Calculated properties

| Formula | Space group | System | experiment | Method | Remark | Specific surface energy [J m⁻²] |
|---|---|---|---|---|---|---|
| orthorhombic MgZnF₄(0 1 0) surface | Cmmm, no. 65 | 13.5 Å slab | - | GGA-PBE | - | 0.51 |
| orthorhombic PtSi | Pnma | (010) surface, 5.4 Å film | - | GGA-PBE | - | 1.54 |
| monoclinic Sc₂GaAl₃N₆(1 0 0) surface | C2/m, no. 12 | 4.5 Å slab | - | MACE-MPA-0 (machine-learned potential) | - | 2.40 |
| rutile GeO₂(1 0 0) surface | - | 11.0 Å slab | - | TPSS | doubtful: it includes the strain energy of another functional's geometry | 0.92 |
| rhombohedral NiFe(11-20) surface | R-3m, no. 166 | 7.4 Å slab | - | WC | doubtful: it includes the strain energy of another functional's geometry | 2.61 |
| rock salt ZrN(1 1 0) surface | Fm-3m, no. 225 | 9.6 Å slab | - | GGA-PBEsol | - | 2.85 |
| tetragonal ZrBrCl(1 0 0) surface | P4/nmm, no. 129 | 9.3 Å slab | - | PET-MAD-S 1.6 (machine-learned potential) | - | -0.44 |
| Ga3Al2P2As3 | Imm2 | (100) surface, 6.0 Å film | - | LDA | doubtful: it includes the strain energy of another functional's geometry | 0.99 |
| monoclinic Os₂P₂NCl(0 1 0) surface | Pc, no. 7 | 11.2 Å slab | - | RPBE | doubtful: it includes the strain energy of another functional's geometry | -0.08 |
| W2Ga5 | P4/mbm | (100) surface, 13.6 Å film | - | r2SCAN+rVV10 | doubtful: it includes the strain energy of another functional's geometry | 1.92 |
| monoclinic InAlN₂(0 1 0) surface | Cm, no. 8 | 8.3 Å slab | - | BLYP+D3 | doubtful: it includes the strain energy of another functional's geometry | 1.93 |
| scheelite LuVO₄(0 0 1) surface | - | 11.0 Å slab | - | GGA-PBEsol | - | 0.77 |
| β-Si₃N₄(0001) surface | - | 5.9 Å slab | Si3N4 (phase not stated): mean surface energy = 1.8 J/m² (clean powder surface) | PET-OMAD-S+D3(BJ) (machine-learned potential) | - | 3.12 |
| LT-TiPtGe(1 1 0) surface | - | 6.3 Å slab | - | LDA | doubtful: it includes the strain energy of another functional's geometry | 2.28 |
| monoclinic Mg₃Zn₂O₅(1 0 0) surface | C2/m, no. 12 | 13.1 Å slab | - | SevenNet-0 (machine-learned potential) | - | 2.25 |
| Mg2SSe | R-3m | (11-20) surface, 9.4 Å film | - | RPBE | - | 0.77 |